According to DFT-r2SCAN, ordered Hf2Sn0.5Ge0.5N (space group P-6m2) has a wavelength of the dip in reflectivity of 600 nm and a reflectance R(λ_dip) of 51 %.